formula; space group; functional; calculated band gap [eV]
strontium peroxide; I4/mmm; DD-r²SCANH with spin-orbit coupling; 6.44
lithium hydroxide; P4/nmm; DFT-HSE06; 6.15
SiHCl3; P63; r²SCAN+rVV10; 6.54
tetragonal Ruddlesden-Popper Sr3Hf2O7; I4/mmm; HSE06+D3; 5.30
Cr2O8SnTi; Imm2; r²SCAN+U; 0.00
Ge2Rh3V; Pmn21; DFT-r2SCAN; 0.00
Bi2Ca4S5Se2; R-3m; DFT-r2SCAN; 1.73
BBe2C2Li; I4/mmm; DFT-HSE06; 1.36
BaSc2Se6Zr; R-3; DFT-HSE06; 1.75
LiCd2AlS4; Pm; HSEsol; 2.43
Ba2BiIO3; P21; DFT-HSE06; 4.65
CIPa; P4/nmm; HSE06 with spin-orbit coupling; 1.68
Au3K3Sb2; R-3m; DFT-HSE06; 1.39
SrIn2Se4; I422; DFT-HSE06; 2.63
Fe6Ge4Sc; R-3m; DFT-r2SCAN; 0.00
GeLiO4Sb; P1; r²SCAN+U; 3.76